Computed values

| Crystal | Space group | Theory | Remark | Formation energy [eV/atom] |
|---|---|---|---|---|
| monoclinic VCr2 intermetallic | C2/m | MS-B86bl | doubtful: it includes the strain energy of another functional's geometry | 0.02 |
| rhombohedral Sn2Zn3SeTe4 | R-3m | DFT-LDA | doubtful: it includes the strain energy of another functional's geometry | -0.17 |
| orthorhombic TiV2C2 (titanium vanadium carbide) | Immm | RPA@r²SCAN | - | -0.65 |
| Mo2Rh3Ag3 | Amm2 | AM05 | doubtful: it includes the strain energy of another functional's geometry | 0.28 |
| Cd2Zn5S4Se3 | R3m | DFT-LDA | doubtful: it includes the strain energy of another functional's geometry | -0.72 |
| tetragonal LaPd2Au4 intermetallic | I4/mmm | r²SCAN-L | doubtful: it includes the strain energy of another functional's geometry | -0.53 |
| trigonal LuSnSbO6 | P312 | DFT (r2SCAN) | - | -2.33 |
| rhombohedral Zn3InAlS6 (zinc indium aluminum sulfide) | R3m | r²SCAN+D3(BJ) | - | -0.95 |
| orthorhombic SnNb3C2Ge2 | Pmm2 | SOGGA | - | 0.44 |
| ZrCo2P2 | I4/mmm | r²SCAN+rVV10 | - | -0.95 |
| Lu2Sc2S4Br3Cl | Fmm2 | optB86b-vdW | doubtful: it includes the strain energy of another functional's geometry | -2.16 |
| hexagonal Ni6GeSi2 | P-6 | rSCAN | doubtful: it relaxed to a cell whose proportions differ from the given one's by over 8% | -0.46 |